DFT results

tetragonal MgSeO4 in I-4 was studied in r²SCAN, where its V/N equals 18.5 Å³ per atom. orthorhombic Al4GeHfO10 in Amm2 (under 2.5 GPa) was studied in PBEsol0+SOC, where its V/N equals 10.1 Å³ per atom. Within PBEsol, rhombohedral CdPb4STe4 in R-3m (-1.6% biaxial strain parallel to (0001)) is found to have a V/N of 30.0 Å³ per atom. monoclinic Ca4Li2Na2SbAsP2 in Pm was studied in HSEsol, where its V/N equals 25.9 Å³ per atom. Within TM, La2C in P4/mmm is found to have a V/N of 25.9 Å³ per atom. Sr2IrZn in Amm2 was studied in r²SCAN, where its V/N equals 27.8 Å³ per atom. orthorhombic Al3Ga2P4As in Imm2 (+2.4% biaxial strain parallel to (010)) was studied in SevenNet-0 (machine-learned potential), where its V/N equals 21.9 Å³ per atom. tetragonal Ga2MgSiAs4 in I-42m was studied in AM05, where its V/N equals 23.2 Å³ per atom. monoclinic F in P2_1/c was studied in optB88-vdW, where its V/N equals 13.3 Å³ per atom. trigonal Sn2CuNiCo in P3m1 was studied in optB86b-vdW, where its V/N equals 15.7 Å³ per atom. orthorhombic NbTa2Si in Ama2 was studied in r2SCAN+rVV10, where its V/N equals 16.4 Å³ per atom. Within PBEsol, tetragonal NiFe2Mn in I4/mmm (+2% biaxial strain parallel to (001)) (remark: doubtful) is found to have a V/N of 10.9 Å³ per atom.